Hg2MgS2Se (space group I-4m2), (100) surface, 6.3 Å film / PW91 (remark: doubtful: it includes the strain energy of another functional's geometry) / surface energy γ 0.30 J/m²